Computed values

According to r²SCAN-D4//ωB97X-D3(BJ), the capture of a free electron by vapor-phase WOCl4(AsH3) with dissociation to WOCl4⁻ + AsH3 (remark: not checked against measurements) has a 0 K thermochemical limit for the reaction of -3.09 eV.

According to ωB97M-V//ωB97X-D3(BJ), the gas-phase dissociative ionization e⁻ + GeHMe2Cl → GeHMeCl⁺ + CH3 + 2 e⁻ (remark: not checked against measurements) has a 0 K thermochemical limit for the reaction of 10.77 eV.

At the B2GP-PLYP-D3(BJ)//ωB97X-D3(BJ) level, the gas-phase dissociative electron attachment e⁻ + InH3(OMe2) → InH2(OMe2) + H⁻ (remark: not checked against measurements) shows a 0 K thermochemical limit for the reaction of 2.55 eV.

At the B2GP-PLYP-D3(BJ)//ωB97X-D3(BJ) level, dissociative electron capture by Ir(NH3) in the gas phase to form Ir⁻ and NH3 (remark: not checked against measurements; spin-contaminated) shows a 0 K thermochemical limit for the reaction of -0.51 eV.

At the CCSD(T)//ωB97X-D3(BJ) level, dissociative electron attachment to gas-phase ZrO yielding O⁻ and Zr (remark: not checked against measurements; some of this molecule's thresholds have a large triples correction; a ground state's spin is unsure; an atom's spin-orbit lowering may be too small) shows a 0 K thermochemical limit for the reaction of 6.44 eV.

At the PBE0-D3(BJ)//ωB97X-D3(BJ) level, the gas-phase dissociative electron attachment e⁻ + Sn(NEtMe)2 → Sn(NEtMe) + NEtMe⁻ (remark: not checked against measurements) shows a 0 K thermochemical limit for the reaction of 1.92 eV.

At the CCSD(T)//ωB97X-D3(BJ) level, the gas-phase dissociative electron attachment e⁻ + AlMe(CF3) → AlMe + CF3⁻ (remark: not checked against measurements) shows a 0 K thermochemical limit for the reaction of 0.06 eV.

According to ωB97M-V//ωB97X-D3(BJ), the gas-phase dissociative ionization e⁻ + WCl5(OMe2) → WCl4(OMe2) + Cl⁺ + 2 e⁻ (remark: not checked against measurements) has a 0 K thermochemical limit for the reaction of 15.60 eV.

According to PBE0-D3(BJ)//ωB97X-D3(BJ), the capture of a free electron by vapor-phase FeBr(CO)3 with dissociation to FeBr(CO)2⁻ + CO (remark: not checked against measurements; the double hybrid and the other functionals disagree; a ground state's spin is unsure) has a 0 K thermochemical limit for the reaction of -1.29 eV.

According to CCSD(T)//ωB97X-D3(BJ), the gas-phase dissociative ionization e⁻ + CHF2CHF → CHF=CHF + F⁺ + 2 e⁻ (parent molecule: 1,2,2-trifluoroethyl radical) (remark: not checked against measurements) has a 0 K thermochemical limit for the reaction of 19.67 eV.

At the ωB97M-V//ωB97X-D3(BJ) level, the gas-phase ion-pair formation e⁻ + GaCl2(NEtMe) → GaCl2⁻ + NEtMe⁺ (rearranged) + e⁻ (remark: not checked against measurements) shows a 0 K thermochemical limit for the reaction of 5.18 eV.

According to PBE0-D3(BJ)//ωB97X-D3(BJ), the gas-phase dissociative electron attachment e⁻ + GeMe(OMe)2 → GeMe(OMe) + OCH3⁻ (remark: not checked against measurements) has a 0 K thermochemical limit for the reaction of 0.70 eV.

According to r²SCAN-D4//ωB97X-D3(BJ), the EI fragmentation pathway BiF + e⁻ → Bi⁺ + F + 2e⁻ (gas phase) (remark: not checked against measurements; an atom's spin-orbit lowering may be too small) has a 0 K thermochemical limit for the reaction of 11.46 eV.

At the B2GP-PLYP-D3(BJ)//ωB97X-D3(BJ) level, the gas-phase ion-pair formation e⁻ + GeCl3(OSiMe3) → GeCl3⁻ + OSiMe3⁺ (rearranged) + e⁻ (remark: not checked against measurements) shows a 0 K thermochemical limit for the reaction of 6.65 eV.

According to B2GP-PLYP-D3(BJ)//ωB97X-D3(BJ), the gas-phase dissociative ionization e⁻ + MgH(OiPr) → MgH + OiPr⁺ (rearranged) + 2 e⁻ (remark: not checked against measurements) has a 0 K thermochemical limit for the reaction of 9.85 eV.

According to r²SCAN-D4//ωB97X-D3(BJ), the gas-phase dissociative ionization e⁻ + RhCp(chd) → Rh(chd) + Cp⁺ + 2 e⁻ (chd: 1,3-cyclohexadiene) (remark: not checked against measurements) has a 0 K thermochemical limit for the reaction of 12.71 eV.